First-principles data

a-InGaZnO4, Ga atom (bonded to 4 O; 2.29 Å from the defect) at an O vacancy (charge +2; the missing O was bonded to 2 Ga and 1 Zn; nearest metals Ga at 2.3 Å, Zn at 2.4 Å, Ga at 2.4 Å, Ga at 3.1 Å and In at 3.5 Å)
functional: r²SCAN
remark: such values missed their lab check; a learned potential made the glass; the sign means little, as η is near 1
gallium-71 quadrupolar coupling C_Q: -21.1 MHz
electric-field-gradient (EFG) asymmetry η: 0.90